Computed values

compound, case, functional, result
the first transition state in the aqueous cleavage of the Si-Ge bond of Si(GeH3)2(OH)-GeH3 (a cluster model of SiGe) by acid hydrolysis with H3O⁺, "3 further explicit waters, etchant at 1 mol/L, direct path with no adduct; at this point: Si-O forms, Si-Ge breaks and H transfer", B3LYP-D4/C-PCM, Si–Ge(leaving group) distance 3.392 Å; absolute value of the imaginary frequency 48 cm-1; forming Si–O bond distance 1.709 Å; angle between the forming bond and the leaving-group bond 173 deg
first transition state for Si-Ge bond cleavage by F⁻ in the SiGe cluster model Si(GeH3)(OH)2-GeH3 in water, "4 further explicit waters, etchant at 1 mol/L, associative path; at this point: Si-F forms", B3LYP-D4/C-PCM, Si–Ge(leaving group) distance 2.433 Å; absolute value of the imaginary frequency 134 cm-1; forming Si–F bond distance 2.164 Å; angle between the forming bond and the leaving-group bond 176 deg